At the HSE06 (partly with r2SCAN force constants) + T-matrix and Boltzmann transport level, Ge-site Ir in zinc blende Ge0.5Si0.5 (ordered model, neutral, 1 unpaired electron) (remark: the same calculation in r2SCAN missed its lab check; leaves out scattering by the defect's spin or reorientation; from a small supercell, whose images affect the defect strongly; the real, disordered material conducts heat much less well) shows a lattice thermal conductivity at 300 K (1e17 defects/cm³) of 130 W/(m K), a lattice thermal conductivity at 300 K (1e18 defects/cm³) of 113 W/(m K), a lattice thermal conductivity at 300 K (1e19 defects/cm³) of 72.7 W/(m K) and a lattice thermal conductivity at 300 K (1e20 defects/cm³) of 29.2 W/(m K). At the B3LYP-D4/C-PCM level, the aqueous oxidation of the Si-Ge bond of Si(GeH3)3-GeH3 (a cluster model of SiGe) by H2O2 with F⁻ (3 further explicit waters, etchant at 1 mol/L, its parts already together, multistep oxidation) (remark: this method missed its lab check; ωB97M-V's barriers for Ge and SiGe are far above those from measured etch rates) shows a Gibbs energy rise at 25 °C (between the two points that set ωB97M-V's barrier) of 109.6 kJ/mol. At the r2SCAN+rVV10 level, atomic N adsorbed on 4H-SiC(000-1), with one H on each top C atom (coverage 1.02 per nm²) (remark: a bond of the surface opens) shows a deformation energy of the surface of 5.77 eV, an interaction energy of the deformed adsorbate and surface of -7.92 eV, a nonlocal dispersion term of the adsorption energy of -0.10 eV, a zero-point energy change on adsorption of 0.13 eV and a highest harmonic wavenumber of the adsorbate of 1277 cm-1. At the DD-PBE0 on HSE06 geometries level, Hf on Al's site next to Hf on Al's site in wurtzite AlN in P63mc (charge -1, spin 1/2, about Cs symmetry, nucleus: Al with 4 N at 1.80 to 1.90 Å, 3.2 Å from the atom with the most spin, mean of 2 alike) shows a quadrupole coupling eQVzz/h of ²⁷Al of 4.13 MHz and a net spin on the atom (in its Voronoi cell) of 0.004 electrons. According to HSE06 ΔSCF on r2SCAN+rVV10 geometries, a C atom (bonded to 3 H and N; 1.7 Å above the adsorbate-free surface's top heavy atom) of intact adsorbed HfCp(NMe2)3 on fluorinated monoclinic HfO2(-111), with 18.3 F per nm² (coverage 0.76 per nm²) (remark: its lab check passed, but had no case like this; the surface is metastable, as it has a lower form; a bond of the surface opens) has a core-level C 1s binding energy (from the vacuum level of the adsorbate-free surface, calibrated to one measured line) of 291.51 eV. At the PBEsol ΔSCF on r2SCAN+rVV10 geometries level, a Co atom (bonded to 4 C and Co, and to Si of the surface) of intact adsorbed Co2(CO)8 on bare CoSi2(111), ending in a Si-Co-Si trilayer (coverage 0.91 per nm²) (remark: not checked against measurements; at best metastable, as a reacted form is lower; less sure for a transition metal in a compound) shows a core-level Co 2p3/2 binding-energy shift (relative to Co bonded to 5 C and Co in gaseous Co2(CO)8, after adding the adsorbate-free surface's work function) of -1.72 eV. According to harmonic transition-state theory on RPBE//rev-vdW-DF2, the reaction CH2CCN* → CH2CC* + N* on Al/Cu-terminated θ-CuAl2(101) has a log10 of the forward rate constant in s⁻¹ (200 °C) of 0.3, a log10 of the forward rate constant in s⁻¹ (300 °C) of 2.4 and a log10 of the forward rate constant in s⁻¹ (400 °C) of 3.9. According to PBEsol ΔSCF on r2SCAN+rVV10 geometries, a surface Zn atom (bonded to 3 O, and to O of the adsorbate; 1.3 Å below the adsorbate-free surface's top heavy atom) beside the adsorbed product of the step O-ZnEt* + H2O2 → O-Zn(OEt)* + H2O (earlier: ZnEt2 binds at O-H and loses Et as C2H6) on (0001) face of wurtzite-structure ZnO after hydroxylation, carrying 5.6 OH bridges per nm² (coverage 0.92 per nm²) (remark: its lab check passed, but had no case like this; the slab has an unscreened polarization field; the slab's own field lowers the top's lines by roughly 0.2 eV against the substrate's; the product may have lower forms) has a core-level Zn 2p3/2 binding-energy shift (relative to the substrate's own line) of 0.15 eV.